First-principles data

When the etch step (*Si)2(*SiCl)SiCl + NH3(g) → (*Si)2(*SiCl)Si(NH2) + HCl(g) (NH3 replacing Cl) on Cl-terminated Si(100)-(2×1) (one Cl per dimer atom) (supercell cross-section 1.18 nm²) is calculated with r²SCAN+rVV10, the ΔZPE for reactant adsorption is 0.08 eV and the ZPE contribution to the overall reaction energy (reactants and products both separated) is -0.09 eV. We ran harmonic transition-state theory on RPBE//rev-vdW-DF2 on N₂O(ads) → N₂(ads) + O(ads) on Ru(0001) at a CO precoverage of 7.9 nm⁻² (cell cross-section 1.02 nm^2) and found that its log10 k_b (s⁻¹ per site, unit coverages) at 300 °C is -10.6 and its decadic logarithm of the reactive sticking coefficient at 300 °C in the absence of blocking by the layer is -14.3. We ran CCSD(T)//ωB97X-D3(BJ) on the gas-phase DEA channel P(OH)₂ + e⁻ → P(OH) + OH⁻ (remark: not checked against measurements) and found that its thermochemical threshold E_th(0 K) is 2.25 eV. We ran HSE06 on r²SCAN geometries on an In atom (bonded to 5 O; to 6 O without the defect; 2.96 Å from the defect) at interstitial H (charge -1; as a hydroxyl; nearest metals In at 2.5 Å, In at 2.5 Å, In at 2.8 Å, In at 3.0 Å and In at 3.1 Å) in amorphous In-Ga oxide (In:Ga = 3:1) (remark: such values missed their lab check, which had only other elements; a learned potential made the glass; it may ionize in a larger cell; metals trap two of the electrons, and in HSE06 such forms are almost never as stable as charge +1; includes a lasting rearrangement of the glass) and found that its ¹¹⁵In quadrupolar coupling constant C_Q is -273 MHz. We ran HSE06 ΔSCF on r²SCAN geometries on a Ga atom (neighbours O at 1.85, 1.88, 2.02 and 2.09 Å; H at 1.68 Å; nearest metal Zn at 3.13 Å; 1.68 Å from the defect) at an O vacancy holding one H (charge -1; as H on metal; the missing O was bonded to 1 In, 1 Ga and 1 Zn; nearest metals Zn at 1.5 Å, Ga at 1.9 Å, In at 2.2 Å, Zn at 2.7 Å and In at 3.1 Å) in amorphous InGaZnO₄ with a low mass density of 5.24 g cm⁻³ (remark: not checked against measurements; a learned potential made the glass; metals trap two of the electrons, and in HSE06 such forms are almost never as stable as charge +1; without the cell's charged background, about 0.2 eV higher per unit of positive charge) and found that its Ga 2p binding energy relative to the average for gallium in the defect-free film is -0.16 eV. When rocksalt-structured Al₀.₆₇Sc₀.₃₃N with substitutional Y at a cation fraction of 12.5% (relaxed lattice parameters and positions (zero stress), one Al₂₆Sc₁₆Y₆N₄₈ SQS, no configurational averaging) is calculated with r2SCAN meta-GGA (remark: not checked against measurements), the unit-cell edge length a is 4.362 Å. We ran r²SCAN+rVV10 on TiO₂ (anatase, 8 f.u.) with Ti partially replaced by 1 Sr and 2 Ta (lowest-energy configuration found, zero stress, space group P1) (remark: not checked against measurements) and found that its average Ti bond length is 1.932 Å, its min. Ti bond length is 1.744 Å, its Ti effective coordination number is 5.5, its max. Ti displacement from ideal site is 0.33 Å, its average Ta bond length is 1.974 Å and its min. Ta bond length is 1.902 Å. When SiO₂ [P3₁21] (trigonal α-quartz lattice, (10-11)[-12-10] shear loading, other strains unconstrained) is calculated with r2SCAN meta-GGA (remark: the indices depend on the axes' setting, which may be turned 180° about c from the usual one), the Si-O bond length (most elongated bond of this type) under a shear strain of 35% is 1.678 Å, the Si-O bond length (most elongated bond of this type) under a shear strain of 36.4% is 1.678 Å, the Si-O bond length (most elongated bond of this type) under a shear strain of 38.5% is 1.676 Å and the Si-O bond length (most elongated bond of this type) under a shear strain of 42% is 1.669 Å. We ran PBE0-D3(BJ)//ωB97X-D3(BJ) on the NH + N channel of gas-phase N₂H dissociation (parent molecule: diazenyl radical) (remark: not checked against measurements; the neutral has a lower form) and found that its bond dissociation energy D_0 is 6.04 eV. When a defect pair of a vacant O site and N at the O position (Va_O–N_O) in monoclinic HfO₂ (lowest-energy configuration for each charge state) is calculated with r2SCAN meta-GGA (remark: not checked against measurements), the minimum principal component of the elastic dipole tensor, charge state +1, Fermi level at the valence band maximum (positive for expansion) is -3.0 eV, the second-largest principal value of the elastic dipole tensor P_ij at q = +1 with the Fermi level at the valence band edge (positive sign for expansion) is 2.1 eV and the largest principal elastic dipole component, q = +1, Fermi level referenced to and set at the VBM (positive sign for lattice dilation) is 3.6 eV. When Mg on In's site in InAl7N8 [Cm] (an ordered alloy) is calculated with DD-RSH-CAM (remark: a further charge may be stable; this method missed its lab check), the most positive stable charge state is 0.00 e and the lowest thermodynamically stable charge state is -1 e. When Heusler Ni₂HfAl [Fm-3m] (structure optimized with r2SCAN) is calculated with PBEsol + Boltzmann transport with a constant mean free path (remark: not checked against measurements), the transverse orbital magnetoresistance ratio averaged over three axes for field times mean free path of 100 T nm is 1.2 %, the transverse orbital magnetoresistance ratio averaged over three axes for field times mean free path of 1000 T nm is 39 %, the relative resistivity change from orbital motion in a longitudinal magnetic field, averaged over three axes at Bℓ = 100 T nm is 0.72 % and the relative resistivity change from orbital motion in a longitudinal magnetic field, averaged over three axes at Bℓ = 1000 T nm is 11 %. When Mg:ZrO₂ in the antipolar Pbca phase, 3.12 cation% Mg, with compensating V_O on 1.56% of O sites (in-plane lattice fixed to the polar phase's (001) plane at 0% biaxial strain, most stable orientation of this phase, one Zr₃₁MgO₆₃ special quasirandom structure) is calculated with r2SCAN meta-GGA (remark: not checked against measurements), the total energy relative to the ferroelectric orthorhombic (Pca2_1) film is -5.4 meV per formula unit. We ran scalar-relativistic r²SCAN on an isolated neutral Ne–Os atom pair (lowest-energy electronic state found) and found that its E_HOMO at R = 0.6 Å is -5.36 eV, its E_HOMO at R = 0.7 Å is -4.83 eV, its E_HOMO at R = 0.8 Å is -4.43 eV, its E_HOMO at R = 0.9 Å is -3.83 eV, its E_HOMO at R = 1 Å is -3.41 eV and its E_HOMO at R = 1.1 Å is -3.78 eV. When a C DB with three Si nearest neighbours near the interface of SiO₂/4H-SiC, polar faces (0.8 Å into the 4H-SiC from interface 2, the C face, (000-1), of 4H-SiC against SiO2, total charge 0, reaction: C• + HF → C-F + H) is calculated with r²SCAN + transition-state theory with a kT/h prefactor (remark: one path at one site in one model; not checked against measurements), the log₁₀ of the forward reaction rate (s⁻¹) including zero-point energy at 125 °C is -18.5, the log₁₀ of the forward reaction rate (s⁻¹) including zero-point energy at 400 °C is -5.4, the log10 of the backward rate constant in s⁻¹, including ZPE correction, at 125 °C is 3.4 and the log10 of the backward rate constant in s⁻¹, including ZPE correction, at 400 °C is 7.5. When dissociative attachment of a free electron to an isolated LiBr molecule to form Li⁻ and Br is calculated with B2GP-PLYP-D3(BJ)//ωB97X-D3(BJ) (remark: not checked against measurements), the thermochemical threshold E_th(0 K) is 3.69 eV.